First-principles data

perturbation theory (r2SCAN) gives NaAlSn5 in P1 (temperature: 900, bands: hse06, carriers: holes, doping: 19) an AMSET input high-frequency relative permittivity of 16.5. perturbation theory (r2SCAN) predicts that monoclinic NaSr2Zr2TaN6 in C2/m (temperature: 300, bands: hse06, carriers: electrons, doping: 19) has an AMSET input high-frequency relative permittivity of 8.1. perturbation theory (r2SCAN) predicts that monoclinic CdZnSb3As in P21/c has an AMSET input high-frequency relative permittivity of 13.3. perturbation theory (r2SCAN) predicts that orthorhombic Sc5Pt2Au3PbSn2Bi2 in Imm2 has an AMSET input high-frequency relative permittivity of 22.1. perturbation theory (r2SCAN) predicts that monoclinic HgCd2ZnSb4 in P21 (temperature: 600, bands: hse06, carriers: holes, doping: 19) has an AMSET input high-frequency relative permittivity of 25.4. perturbation theory (r2SCAN) predicts that tetragonal YAgTe2 in P-421m (temperature: 600, bands: hse06, carriers: holes, doping: 19) has an AMSET input high-frequency relative permittivity of 9.7. perturbation theory (r2SCAN) gives cubic Ag3TaTe4 in P-43m (temperature: 300, bands: hse06, carriers: holes, doping: 19) an AMSET input high-frequency relative permittivity of 6.7. perturbation theory (r2SCAN) gives orthorhombic HfSnTe3 in Fddd (temperature: 600, bands: hse06, carriers: holes, doping: 19) an AMSET input high-frequency relative permittivity of 13.4. perturbation theory (r2SCAN) predicts that cinnabar-type mercuric selenide in P3221 (temperature: 600, bands: hse06, carriers: electrons, doping: 19) has an AMSET input high-frequency relative permittivity of 10.1. perturbation theory (r2SCAN) predicts that rhombohedral MgZnAsI in R-3m (temperature: 900, bands: hse06, carriers: electrons, doping: 19) has an AMSET input high-frequency relative permittivity of 7.1. perturbation theory (r2SCAN) gives monoclinic HgS (mercuric sulfide) in C2/c (temperature: 600, bands: hse06, carriers: electrons, doping: 19) an AMSET input high-frequency relative permittivity of 6.7. perturbation theory (r2SCAN) predicts that LuCu2InTe4 in I-4 (temperature: 600, bands: hse06, carriers: holes, doping: 19) has an AMSET input high-frequency relative permittivity of 9.3.